First-principles data

Crystal	Symmetry	Case	Functional	Lowest optical-branch frequency at the BZ center (negative for an imaginary mode) [cm-1]
As1 Sc2 Te1	#194	-3% biaxial strain in the (0001) plane	DFT (r2SCAN)	83.23
intermetallic Ag₂InGa	#123	-	SevenNet-l3i5 (machine-learned potential)	26.09
B19 TiAu	-	-3% biaxial strain in the (100) plane	EAM (force field)	50.83
intermetallic Ta₄FeCo	#97	+4.5% shear strain between [110] and [001]	EAM (force field)	71.78
Zn2Si	Fm-3m	-	PET-MAD-S 1.6 (machine-learned potential)	128.8
NiAs-type NbS	-	-1.5% biaxial strain in the (10-10) plane	DFT (PBEsol)	156.7
intermetallic Ba₄ZnAl	#123	-	PET-OMat-S (machine-learned potential)	23.01
Cd1 O1 Se1 Sr1	#186	on the lattice of BaCdOSe	DFT (PBEsol)	32.18